Co2RuScC (#123), +2% biaxial strain in the (001) plane, other dimensions held | PBEsol+SOC | density of electronic states g(E) within roughly 0.2 eV on either side of the Fermi level: 0.444 states/eV per atom | highest spin moment of any atom: 0.569 Bohr magnetons | max. abs. orbital moment on a single atom: 0.007 Bohr magnetons